| crystal | space group | functional | mass that the first step takes up as Mg [%] |
|---|---|---|---|
| Lu2Se | P63/mmc | DFT-r2SCAN | 6.6 |
| Ba3KN | P63/mmc | DFT-r2SCAN | 7.8 |
| Cd8Ni4Na | I4/mmm | DFT-r2SCAN | 3.3 |
| Li4Hg3Sb | Im-3m | r2SCAN+rVV10 | 1.3 |
| Dy2FeGa6 | Fm-3m | DFT-r2SCAN | 1.4 |
| SnSc3O | Pm-3m | DFT-r2SCAN | 2.6 |
| Sc3ReO | C2/m | DFT-r2SCAN | 5.7 |
| PbLa3 | Pm-3m | DFT-r2SCAN | 1.0 |
| ZnUAs2 | P4/nmm | DFT-r2SCAN | 2.7 |
| MgWRh2 | P4/mmm | DFT-r2SCAN | 3.9 |
| La5CaSe8 | I-4 | DFT-r2SCAN | 3.6 |
| La8Ge5Te | I-4 | DFT-r2SCAN | 1.1 |